* V_Ga decorated with H near the a-SiO2/a-InGaZnO4 interface, at a depth of 2.6 Å in amorphous InGaZnO4 from interface 1: TASK (remark: one site in one model; one charge is only metastable; the glass itself may hold the carrier; includes a wider rearrangement of the stack; the same calculation in HSE06 missed its lab check) thermodynamic charge-state transition energy (+3/+2) measured from the valence band top of amorphous InGaZnO4 -0.09 eV, thermodynamic charge-state transition energy (+2/+1) measured from the valence band top of amorphous InGaZnO4 -0.20 eV
* an O vacancy with added SH near the interface of amorphous Al2O3 on amorphous InGaZnO4, 0.2 Å into the amorphous InGaZnO4 from interface 1: HISS (remark: one site in one model; a metastable level in HSE06; the glass itself may hold the carrier; the passivant doesn't stay bonded at the defect; the same calculation in HSE06 missed its lab check) thermodynamic charge-state transition energy (+3/+2) measured from the valence band top of amorphous InGaZnO4 3.22 eV